According to r²SCAN+rVV10, C10H4I2O3 (P-1) has a nearest neighbours (C–H) of 1.08 Å, a nearest neighbours (C–O) of 1.22 Å, a nearest neighbours (C–C) of 1.36 Å and a nearest neighbours (C–I) of 2.08 Å.

At the hybrid DFT (HSE06) level, AuCaF4 (I4/mcm) shows a calculated least direct gap of 3.11 eV and a calculated band gap with spin-orbit coupling of 2.98 eV.